Computed values

- InGaAlSb3 [P3m1, no. 156]: LDA computed energy gap 0.00 eV
- ZrSn3S7Te [R3m], on the lattice of TiSn3S7Te: PBE (remark: doubtful: the gap is so narrow that the bands may be crossed or inverted) computed energy gap 0.09 eV
- In2Si2O7 [C2/m, no. 12]: HSE06@PBE computed energy gap 4.70 eV
- AgInI2 [I4/mcm, no. 140], +1% biaxial strain in the (110) plane: LDA (VWN) computed energy gap 0.80 eV
- ordered Zn2Ge0.5Si0.5O4 [I-4, no. 82], +2.4% shear strain between [001] and [100]: HSE06@PBE computed energy gap 4.22 eV
- InAl2P2As [P3m1, no. 156]: HSEsol computed energy gap 1.36 eV
- ordered Cd0.5Zn0.5Al2O4 [F-43m, no. 216], +4.5% uniaxial strain along [110]: PBE+D3(BJ) computed energy gap 2.85 eV
- InH3 [R-3c, no. 167], on the lattice of RuH3: PBE computed energy gap 0.00 eV
- cubic perovskite BaTiO3, -4.5% biaxial strain in the (001) plane: GW (G0W0@PBE) computed energy gap 3.11 eV; vs observed: unstrained BaTiO3 (Pm-3m): band gap = 3.41 eV (thermal gap from high-temperature equilibrium conductivity (above 600 C), conductivity minimum vs PO2)
- ScGa5Al2O12 [R3, no. 146]: PBE computed energy gap 3.57 eV
- SrAl2HfO6 [P4/mmm, no. 123]: GW (G0W0@PBE) computed energy gap 3.63 eV
- LaYGa2O6 [R32, no. 155], at 15 GPa: HSE06@PBE computed energy gap 6.02 eV
- wurtzite GaAs [P6_3mc, no. 186], +1% biaxial strain in the (10-10) plane: PBEsol computed energy gap 0.25 eV; vs observed: unstrained GaAs (sphalerite, F-43m): band gap = 1.42 eV (298 K)
- Ge5SiN8 [F-43m]: HSE06@PBE computed energy gap 3.04 eV
- Sn3GeO8 [Cmmm], -3% uniaxial strain along [001], other dimensions held: HSE06@PBE computed energy gap 2.78 eV
- Sn2CGe [P-4m2], at 4 GPa: PBE+D3(BJ)+SOC computed energy gap 0.00 eV